Crystal & Case & Theory & Remark & Result \\
\hline
gaseous c-C3F6⁻ & doublet, anion of: hexafluorocyclopropane & ωB97X-D3(BJ) & - & C-F bond length 1.424 Å; C-C bond length 1.438 Å \\
gaseous 1,2,4,5-C6H2F4⁻ & doublet, anion of: 1,2,4,5-tetrafluorobenzene & ωB97X-D3(BJ) & the ion is at best metastable & C-F bond length 1.373 Å; shortest C-C bond length 1.361 Å; longest C-C bond length 1.419 Å; C-H bond length 1.085 Å \\
gaseous CF3SF5 & name: trifluoromethylsulfur pentafluoride & ωB97X-D3(BJ) & - & C-F bond length 1.324 Å; S-C distance 1.907 Å; shortest S-F bond length 1.573 Å; longest S-F bond length 1.584 Å \\
gaseous C2F4⁺ & doublet, cation of: tetrafluoroethylene & ωB97X-D3(BJ) & - & C-F bond length 1.263 Å; C-C distance 1.417 Å \\
gaseous C2F5Br & name: bromopentafluoroethane & ωB97X-D3(BJ) & - & C-F bond length 1.334 Å; C-C distance 1.554 Å; C-Br bond length 1.919 Å \\
gaseous CF3CO⁻ & singlet, anion of: trifluoroacetyl radical & ωB97X-D3(BJ) & - & C-F bond length 1.366 Å; C-C distance 1.630 Å; C-O bond length 1.227 Å \\
gaseous CF3NO & name: trifluoronitrosomethane & ωB97X-D3(BJ) & - & C-F bond length 1.328 Å; C-N distance 1.530 Å; N-O distance 1.182 Å \\
gaseous CH3CF2⁻ & singlet, anion of: 1,1-difluoroethyl radical & ωB97X-D3(BJ) & - & C-F bond length 1.459 Å; C-C distance 1.527 Å; shortest C-H bond length 1.095 Å; longest C-H bond length 1.106 Å \\
gaseous c-C4H7F & name: fluorocyclobutane & ωB97X-D3(BJ) & - & C-F bond length 1.386 Å; shortest C-H bond length 1.089 Å; longest C-H bond length 1.094 Å; shortest C-C bond length 1.531 Å; longest C-C bond length 1.550 Å \\